First-principles data

An In_Ta center in ferroelectric SBT was studied in r2SCAN (remark: this charge state isn't settled), where its indium Bader net charge at a total defect charge of -2 equals 2.02 e.